Crystal  System  Theory  Remark  Ce contribution to the conduction band minimum [%]  Energy of the minority-spin conduction band edge relative to the majority-spin edge [eV]
InGaZnO$_{4}$:Ce (R3m, 25% substitution on the In site, [Ce] = 3.1×10²¹ cm⁻³)  crystal with separate Ga and Zn layers, neutral dopants in a periodic supercell, undoped r2SCAN lattice parameters, without SOC  LAK on r²SCAN geometries  not checked against measurements; dopant states pin the Fermi level, so the carrier count is an estimate  0.7  0.006
InGaZnO4 (R3m) with Ce on 25% of the Ga sites (3.1×10²¹ cm⁻³)  crystal with Ga and Zn in separate layers, periodic array of neutral dopants, at the undoped r2SCAN lattice, no spin-orbit coupling  TASK on r²SCAN geometries  not checked against measurements; dopant states pin the Fermi level, so the carrier count is an estimate  20  0.397
InGaZnO$_{4}$:Ce (R3m, 11.1% substitution on the Ga site, [Ce] = 1.4×10²¹ cm⁻³)  crystal with separate Ga and Zn layers, neutral dopants in a periodic supercell, undoped r2SCAN lattice parameters, without SOC  TASK on r²SCAN geometries  not checked against measurements; dopant states pin the Fermi level, so the carrier count is an estimate  10  0.147